First-principles data

At the optB86b-vdW level, AuCu4Ni2 (P-1, #2) shows an electronic density of states near the Fermi level (within about 0.2 eV) of 0.519 states/eV per atom. According to r2SCAN+SOC, La3Al4Ge2 (C2/m) has an electronic density of states near the Fermi level (within about 0.2 eV) of 0.356 states/eV per atom.